DFT results

ordered W0.25Mo0.75Te0.5Se1.5 [P-6m2] was studied in r²SCAN+rVV10, where its effective mass of electrons in the (001) plane equals 0.52 m_0.
zinc(II) sulfide [P3m1] was studied in DFT-r2SCAN, where its effective mass of electrons in the (001) plane equals 0.21 m_0 and its electron mass parallel to the c-axis equals 0.24 m_0. As measured, ZnS (wurtzite, P63mc) has an electron mass of 0.28 m_e (in the basal plane) and an electron mass of 0.28 m_e (along c).
EuPS3 [P21/c] was studied in DFT-r2SCAN, where its effective electron mass at 4° to the a* axis equals 0.62 m_0, its electron effective mass at 4° from the c axis equals 1.9 m_0 and its effective electron mass in the b direction equals 3.2 m_0.
Within r²SCAN+U+rVV10, Sn2MnCl6 [P42/mnm] is found to have an effective mass of electrons in the (001) plane of 1.3 m_0 and an electron mass parallel to the c-axis of 1.1 m_0.
Within r²SCAN+rVV10, ordered CsLi2Sb0.5As0.5 [Pmm2] is found to have an effective electron mass in the b direction of 0.25 m_0, an electron mass parallel to the c-axis of 0.27 m_0 and a m_e* along a of 0.40 m_0.
Within r²SCAN+U+rVV10, NpMnTlCl6 [P-31c] is found to have an effective mass of electrons in the (001) plane of 47 m_0.
ULi2Cl5 [Pmmn] was studied in r²SCAN+U, where its m_e* along a equals 1.3 m_0, its effective electron mass in the b direction equals 17 m_0 and its electron mass parallel to the c-axis equals 19 m_0.
Within r²SCAN+U, VMnTlF6 [C2] is found to have a m_e* along [101] of 18 m_0.
Within r²SCAN+rVV10, C4H16N10O6Se [P-1] is found to have an electron effective mass in a direction tilted 7 degrees from the a axis of 0.93 m_0, an effective mass of electrons at an angle of 2° to the crystallographic b axis of 1.2 m_0 and an effective electron mass at 5° to the ab-plane normal of 6.5 m_0.
FeTe3O7Cl [P21/c] was studied in r²SCAN+U+rVV10, where its electron mass parallel to the c-axis equals 18 m_0.
Within r²SCAN+U, MgMn2B2O6 [R3] is found to have an effective mass of electrons in the (001) plane of 0.53 m_0 and an electron mass parallel to the c-axis of 0.46 m_0.
Within DFT-r2SCAN, MgTe2O5 [Pbcn] is found to have an electron mass parallel to the c-axis of 0.68 m_0, an effective electron mass in the b direction of 1.3 m_0 and a m_e* along a of 2.7 m_0.
InKSiF6 [P312] was studied in DFT-r2SCAN, where its effective mass of electrons in the (001) plane equals 1.3 m_0 and its electron mass parallel to the c-axis equals 0.49 m_0.
Gd3CI3 [P21/m] was studied in r²SCAN+rVV10, where its effective electron mass in the b direction equals 0.17 m_0, its effective electron mass at 3° to the a* axis equals 2.7 m_0 and its electron effective mass at 3° from the c axis equals 4.2 m_0.
Cu2Mn(AsO4)2 [P-1] was studied in r²SCAN+U, where its effective electron mass at 3° to the a* axis equals 2.9 m_0, its effective mass of electrons at an angle of 19° to the crystallographic b axis equals 6.5 m_0 and its effective electron mass at 19° to the ab-plane normal equals 13 m_0.
Within r²SCAN+rVV10, Co(ClO4)2 [R-3] is found to have an effective mass of electrons in the (001) plane of 25 m_0.
ReNd3O7 [Cmcm] was studied in DFT-r2SCAN, where its effective electron mass in the b direction equals 1.5 m_0 and its m_e* along a equals 20 m_0.
Within r²SCAN+rVV10, C22H32N6O6 [P-1] is found to have an electron mass 6° off the [1−10] direction of 7.3 m_0, an electron mass 17° off the [110] direction of 22 m_0 and an effective electron mass at 18° to the ab-plane normal of 43 m_0.
tricalcium dinitride [P-3m1] was studied in DFT-r2SCAN, where its effective mass of electrons in the (001) plane equals 0.87 m_0 and its electron mass parallel to the c-axis equals 2.4 m_0.
IrGaS [Pmn21] was studied in DFT-r2SCAN, where its effective electron mass in the b direction equals 0.47 m_0, its m_e* along a equals 0.54 m_0 and its electron mass parallel to the c-axis equals 2.9 m_0.
Li8IrO6 [R-3] was studied in DFT-r2SCAN, where its effective mass of electrons in the (001) plane equals 7.1 m_0 and its electron mass parallel to the c-axis equals 2.6 m_0.
Pu3CuK2O12 [C2/m] was studied in DFT-r2SCAN, where its m_e* along a equals 2.3 m_0 and its effective electron mass in the b direction equals 3.6 m_0.
Within DFT-r2SCAN, BaCu2S2 [P-3m1] is found to have an effective mass of electrons in the (001) plane of 0.60 m_0 and an electron mass parallel to the c-axis of 0.54 m_0.
InNaCl2F2 [P2/c] was studied in DFT-r2SCAN, where its electron mass 10° off the [101] direction equals 0.60 m_0 and its electron effective mass perpendicular to that direction equals 0.56 m_0.
Within r²SCAN+U, V3Na2O7 [P-3] is found to have an effective mass of electrons in the (001) plane of 10 m_0 and an electron mass parallel to the c-axis of 12 m_0.
Within r²SCAN+rVV10, Ga2TlI3 [I4/mmm] is found to have an effective mass of electrons in the (001) plane of 0.34 m_0 and an electron mass parallel to the c-axis of 0.38 m_0.
Within r²SCAN+rVV10, Na3Tl3MgCl8 [R-3m] is found to have an effective mass of electrons in the (001) plane of 0.59 m_0 and an electron mass parallel to the c-axis of 0.78 m_0.
NaPtO5S [C2/c] was studied in DFT-r2SCAN, where its electron mass parallel to the c-axis equals 0.12 m_0.
fresnoite (TiBa2Si2O8) was studied in DFT-r2SCAN, where its effective mass of electrons in the (001) plane equals 3.0 m_0.
Within DFT-r2SCAN, Mg3CaCs4F12 [R-3m] is found to have an effective mass of electrons in the (001) plane of 0.48 m_0 and an electron mass parallel to the c-axis of 0.44 m_0.
C8H4F3N [P21/c] was studied in r²SCAN+rVV10, where its electron effective mass at 20° from the c axis equals 17 m_0, its effective electron mass at 20° to the a* axis equals 22 m_0 and its effective electron mass in the b direction equals 24 m_0.
Na2PdN4O8 [Pna21] was studied in DFT-r2SCAN, where its effective electron mass in the b direction equals 1.7 m_0, its electron mass parallel to the c-axis equals 14 m_0 and its m_e* along a equals 29 m_0.